First-principles data

- Zn$_{15}$GeTe$_{16}$ (space group I-43m, no. 217): r2SCAN+rVV10 density 5.61 g/cc, energy relative to competing phases 36 meV per atom, cohesive energy per atom 2.64 eV/atom
- Ti$_{6}$C$_{2}$N$_{3}$ (space group C2/m, no. 12), Cu in dilute solid solution: r2SCAN enthalpy of dissolution per Cu atom 3.15 eV, copper solution energy E$_{sol}$ at saturation 3.17 eV, ΔV$_{rel}$(Cu) 8.7 Å^3, excess of the dissolution enthalpy at saturation over its element-referenced value 0.02 eV